Calculated properties

PBEsol predicts that ordered In0.5Al0.5Sb0.25As0.75 (space group P-4m2) (-0.75% strain applied along the [001] axis) has a volume of 26.7 Å³/atom.
GFN1-xTB (tight binding) gives ordered In0.25Ga0.25Al0.5P (space group Amm2) a volume of 22.7 Å³/atom.